We ran r²SCAN+rVV10 on Na<sub>3</sub>SnSb<sub>3</sub> in No. 14 and found that its ρ is 3.90 g cm⁻³, its E<sub>hull</sub> (compound itself excluded from the hull) is 74 meV atom⁻¹ and its cohesive energy is 2.49 eV atom⁻¹.